DFT results

compound, symmetry, case, method, remark, result
reaction Cu(dmap)2* → Cu(CH3N(CH3)CH2CH(CH2)O)(dmap)* + H* on Al-terminated θ-CuAl2(001) precovered with 3.8 CH3 per nm², -, "1.83 nm² cell, dmap: 1-dimethylamino-2-propoxide", RPBE//rev-vdW-DF2, "the surface itself rearranges; the layer rearranges into a higher form than its reference, and a lower one may exist; the search may have missed a lower arrangement of the layer", energy barrier for the surface reaction from the adsorbed initial state 1.61 eV; apparent activation energy relative to the gas-phase reactant 0.12 eV
bare Mo(110), -, "bis(tert-butylimido)bis(dimethylamido)molybdenum adsorbed on a full inhibitor layer of 3-hexyne (bound by hexyne → C6H9* + ½ H2; 3.3 per nm²), 1.54 nm² cell, gas at 10 Pa", transition-state theory on rev-vdW-DF2//r2SCAN+rVV10, not checked against measurements; its electronic state is in doubt; with estimated vibrations, "log10 of the equilibrium fractional coverage by the intact molecule at 250 °C, ignoring reactions -10.4"
polar o-phase (Pca21) Hf₀.₅Zr₀.₅O₂ (011) film with 8 layers of metal ions and vacuum on both sides, -, "polar axis c, Hf and Zr in alternate planes, with 4 H2O taken up on each face per 37 Å² cell", LDA on r2SCAN+rVV10 geometries, not checked against measurements, total energy of the corresponding bulk phase relative to the bulk m-phase (P21/c) 43.3 meV per cation
the gas-phase ion-pair formation e⁻ + Zn(allyl)Me → Zn(allyl)⁺ + CH3⁻ + e⁻, -, -, PBE0-D3(BJ)//ωB97X-D3(BJ), not checked against measurements, 0 K thermochemical threshold energy 9.94 eV
Sb on Ga's site in free-standing monolayer GaTe, -, -, HSE, "such sites, shapes and spins missed their lab check", total magnetic moment (spin only) in charge state -2 0.0 μ_B; shortest Sb–Ga interatomic distance at charge -2 2.60 Å; net Bader charge of Sb in the -2 charge state 0.01 e
gas-phase reaction Ti(NH2)3(NMe2) → Ti(NH2)2(NMe2) + NH2, -, -, CCSD(T)//PBE0-D3(BJ), not checked against measurements, ΔH_diss(298 K) of the bond 370.8 kJ mol⁻¹
CaIn, I4/mmm, r2SCAN structure, LAK + Boltzmann transport with a constant mean free path, the same calculation in r2SCAN missed its lab check; so anisotropic that a polycrystal's value can lie far from the mean, "295 K Hall concentration (unsigned, from the mean Hall coefficient) 2.01 ×10²² cm⁻³; Hall mobility μH at 295 K per nanometer of mean free path 1.49 cm²/(V s)"
dissociation of SiH₄* into SiH₃* and H* on the Si-terminated C54 TiSi₂(111) surface precovered with 17.6 Ti atoms/nm², -, 1.36 nm² cell, RPBE//rev-vdW-DF2, an adsorbed state may be short-lived; it may split as it lands; the program warned about an electronic state; the saddle is mainly another motion than the bond's breaking, energy barrier for the surface reaction from the adsorbed initial state 0.06 eV